We ran r²SCAN on the (110) surface of YMgFe4 (space group F-43m) and found that its surface energy is 1.6 J/m².
When Sb$_{3}$Se$_{4}$ (0001) (space group R$\bar{3}$m, no. 166) is calculated with r2SCAN+rVV10, the surface energy is 0.2 J/m².
We ran r²SCAN on PbBaBr$_{2}$F$_{2}$ (001) (space group P4mm, no. 99) and found that its surface energy is 0.1 J/m².
When InPbO$_{2}$ (0001) (space group R$\bar{3}$m, no. 166) is calculated with LDA, the surface energy is 0.6 J/m².
When Al$_{8}$Fe$_{4}$Gd (101) (space group I4/mmm, no. 139) is calculated with r²SCAN, the surface energy is 1.8 J/m².
We ran r²SCAN on NbHfB$_{3}$ (111) (space group Cmcm, no. 63) and found that its surface energy is 3.1 J/m².
We ran r2SCAN+rVV10 on the (101) surface of MgHgSe2 (space group I-42d) and found that its surface energy is 0.6 J/m².
When Ag$_{2}$KTe$_{2}$ (103) (space group I4/mmm, no. 139) is calculated with r2SCAN+rVV10, the surface energy is 0.3 J/m².
We ran PBEsol on the (1-10) surface of Ni7PdSi8 (space group P-1) (no spin) and found that its surface energy is 1.9 J/m².
When Zn$_{3}$Ta$_{3}$N (110) (space group Fd$\bar{3}$m, no. 227) is calculated with r²SCAN, the surface energy is 2.4 J/m².
When the (100) surface of Sb5Se8 (space group F-43m) is calculated with r²SCAN, the surface energy is 0.1 J/m².
When the (121) surface of Sr3Cu4Ge4 (space group Immm) is calculated with r²SCAN, the surface energy is 0.8 J/m².